* KRaAmWO6 (space group F-43m): r²SCAN nearest neighbours (W–O) 1.93 Å, nearest neighbours (Am–O) 2.33 Å, nearest neighbours (K–O) 3.02 Å, nearest neighbours (Ra–O) 3.02 Å
* Al1 Sn2 Sr2 (space group Ibam): r²SCAN interband ε2 (3 eV) 13, interband ε2 (5 eV) 5.7
* Rh3 Sn1 (space group P6_3/mmc): r²SCAN states at Fermi level with spin-orbit coupling 0.81 per eV per atom
* Pd2 Y1 (space group Cmcm): r²SCAN states at the Fermi level per eV per atom of its element (Y 4d) 0.53, states at the Fermi level per eV per atom of its element (Pd 4d) 0.11
* P1 Sb1 Sn1 Zn1 (space group Cc): r2SCAN+rVV10 band centre from the valence band top (filled shells, Sb 5s) -9.37 eV, electrons per atom (filled shells, Sb 5p) 3.8, band centre from the valence band top (filled shells, Sb 5p) -2.65 eV, electrons per atom (filled shells, P 3p) 4.1, band centre from the valence band top (filled shells, P 3p) -3.43 eV
* Nb6 Rh1 V1 (space group Pm-3): r²SCAN Curie temperature 317 K, mean field temperature 441 K, Curie Weiss temperature 441 K, magnon bandwidth 255 meV
* Ba1 In2 Pt2 (space group I4/mmm): r²SCAN mean Bader charge (Ba) 1.36 e, mean Bader charge (Pt) -1.08 e, mean Bader charge (In) 0.39 e
* La10Ga3Bi3 (space group P-62m): r²SCAN states at Fermi level with spin-orbit coupling 0.87 per eV per atom